DFT results

Indium incorporated on the palladium sublattice in LaCoPdP$_{2}$ (Cmme, #67) (1/6 substitution) was studied in DFT (r2SCAN), where its DOS near E$_{F}$ (about ±0.4 eV) equals 0.368 states/eV per atom.
Copper incorporated on the cobalt sublattice in inverse Heusler Fe$_{2}$CoGe (12.5% Cu-doped) was studied in DFT (r2SCAN), where its DOS near E$_{F}$ (about ±0.4 eV) equals 0.518 states/eV per atom, its spin polarization near the Fermi level equals -18.23 %, its total spin moment per cell equals 44.26 μ_B and its largest local spin magnetic moment μ$_{spin}$ equals 2.818 μ_B.
Within DFT (PBEsol), iron incorporated on the vanadium sublattice in TiAl3-type VPd$_{3}$ (1/8 substitution) is found to have a DOS near E$_{F}$ (about ±0.4 eV) of 0.899 states/eV per atom, a spin polarization near the Fermi level of -4.00 % and a largest local spin magnetic moment μ$_{spin}$ of 3.248 μ_B.
Sc$_{5}$Si$_{6}$ (P2/m, #10) was studied in DFT (PBEsol), where its DOS near E$_{F}$ (about ±0.4 eV) equals 0.445 states/eV per atom.
A neutral B interstitial in Hf3C2Sn (P63/mmc) (36-atom cell) was studied in r2SCAN+SOC, where its DOS near E$_{F}$ (about ±0.4 eV) equals 0.279 states/eV per atom.
Within MS-PBEl, La substituting for Ba in Ba6IrPt2 (R-3) (1 in 24) is found to have a DOS near E$_{F}$ (about ±0.4 eV) of 0.658 states/eV per atom.
Within r2SCAN+D3(BJ), Hf4PtSe6Te4 (P3m1) (remark: doubtful: the average over energy may be far from the value at the Fermi level itself, and can even change the other way) is found to have a DOS near E$_{F}$ (about ±0.4 eV) of 0.152 states/eV per atom.
Within DFT (PBEsol), Hf substituting for Ti (6-fold site) in Ti5CuSb2 (I4/mcm) (10% Hf) is found to have a DOS near E$_{F}$ (about ±0.4 eV) of 1.158 states/eV per atom.
A neutral N vacancy (next to 2 Mo and 4 W) in WMo3N2 (P-4m2) (24-atom cell) was studied in hybrid DFT (HSE06), where its DOS near E$_{F}$ (about ±0.4 eV) equals 0.463 states/eV per atom.
O substituting for N (site 2 of 4) in Ti4Hf3C3N4 (I4mm) (25% O) was studied in DFT (PBEsol), where its DOS near E$_{F}$ (about ±0.4 eV) equals 0.334 states/eV per atom.
Zr substituting for Sc (6-fold site) in Sc3Cu4Ge4 (C2/m) (1 in 9) was studied in HSE12s, where its DOS near E$_{F}$ (about ±0.4 eV) equals 0.177 states/eV per atom.
Manganese incorporated on the cobalt sublattice (site 2 of 3) in RuCo$_{5}$Cu$_{2}$ (P$\bar{6}$m2, #187) (20% Mn-doped) was studied in DFT (PBEsol) (remark: doubtful), where its DOS near E$_{F}$ (about ±0.4 eV) equals 1.146 states/eV per atom, its spin polarization near the Fermi level equals -15.06 %, its total spin moment per cell equals 4.876 μ_B and its largest local spin magnetic moment μ$_{spin}$ equals 1.601 μ_B.
Within r2SCAN+SOC, P substituting for Te in Pt2Te (P63/mmc) (1 in 8) is found to have a DOS near E$_{F}$ (about ±0.4 eV) of 0.424 states/eV per atom.
Within DFT (r2SCAN), a neutral vacancy on the tantalum sublattice in TaNb$_{4}$VN$_{6}$ (R3, #146) (48-atom simulation cell) is found to have a DOS near E$_{F}$ (about ±0.4 eV) of 0.274 states/eV per atom.
Within r2SCAN-L, ZrCuAl (P$\bar{6}$m2, #187) is found to have a DOS near E$_{F}$ (about ±0.4 eV) of 0.599 states/eV per atom.
RuCo$_{2}$Rh$_{3}$Al$_{6}$ (Pmm2, #25) was studied in hybrid DFT (HSE06), where its DOS near E$_{F}$ (about ±0.4 eV) equals 0.135 states/eV per atom.